Computed values

crystal  symmetry  system  functional  remark  result
Ag3Ge(11-20) surface  No. 187  8.6-Å-thick slab  DFT-LDA  -  vacuum work function 4.6 eV
Zr2As3PS12  Pm  -  DFT (PBE)  -  volume 28 A^3/atom
Ag4B3C  No. 187  -  r2SCAN meta-GGA  -  crystal density 7.532 g cm⁻³; ⟨dNN⟩ 2.030 Å; lattice constant a 4.490 Å; unit cell dimension c 6.010 Å; average distance d_avg from B to the 2 nearest atoms 1.526 Å; average distance d_avg from C to the 2 nearest atoms 1.432 Å
ordered Mg0.2Cd0.6Hg0.2Te  No. 44  -  DFT-LDA  doubtful: it includes the strain energy of another functional's geometry  E_form -0.3 eV per atom
AlRu3  No. 225  neutral aluminum vacancy defect (Vac_Al), simulation box of 32 atoms  DFT-LDA  -  electronic density of states near the Fermi level (within about 0.4 eV) 1.179 states/eV per atom
ordered Cd0.5Hg0.5Se0.5Te0.5(11-20) surface  No. 156  11.4-Å-thick slab  DFT (PBE)  -  VBM depth below vacuum 5.2 eV
ordered Ga0.25Al0.75As(010) surface  No. 8  9.9-Å-thick slab  r2SCAN meta-GGA  doubtful: it includes the strain energy of another functional's geometry  surface energy per unit area 0.7 J/m2
ordered Ga0.5Al0.5Sb(010) surface  No. 8  8.4-Å-thick slab  r2SCAN meta-GGA  doubtful: it includes the strain energy of another functional's geometry  surface energy per unit area 0.4 J/m2
Al2AsP  P-4m2  neutral Al-on-As antisite, 32-atom cell, from the pure elements  r2SCAN meta-GGA  doubtful: it includes the strain energy of another functional's geometry  E_f 4.2 eV
Si2CGe  P3m1  -  GFN1-xTB (tight binding)  -  electronic density of states near the Fermi level (within about 0.4 eV) 0.106 states/eV per atom
Pb4Se5Sn  No. 139  -  DFT (PBEsol)  -  elastic constant C44 17.20 GPa; Hill-averaged Poisson ratio 0.263; speed of sound (longitudinal, polycrystalline) 3.432 km/s; S-wave velocity of the polycrystalline material 1.946 km/s; Debye temperature ΘD from the average sound velocity 212.3 K
Al4AsPS3  No. 187  -  PET-OMAD-S (machine-learned potential)  -  shear modulus (VRH average) 17.55 GPa; E_VRH 49.10 GPa; elastic constant C11 157.0 GPa; elastic constant C12 79.71 GPa; elastic constant C13 32.20 GPa; elastic constant C33 136.8 GPa